- CH3OH(a) → CH3O(a) + H(a) on the Ru(10-15) surface with a preadsorbed oxygen density of 8.9 atoms/nm², supercell area of 1.35 nm²: rev-vdW-DF2 (remark: this method missed its lab check on clean surfaces' barriers; the layer rearranges into a higher form than its reference, and a lower one may exist; the search may have missed a lower arrangement of the layer; any barrier to entering the layer is left out) energy of the activated complex relative to the reactant in the gas phase 0.29 eV
- CH3CH2OH* → CH3CHOH* + H* step on Mo(110) with a PhCH3 precoverage of 1.1 nm⁻², supercell area of 1.75 nm²: rev-vdW-DF2 (remark: this method missed its lab check on clean surfaces' barriers; any barrier to entering the layer is left out) energy of the activated complex relative to the reactant in the gas phase -0.16 eV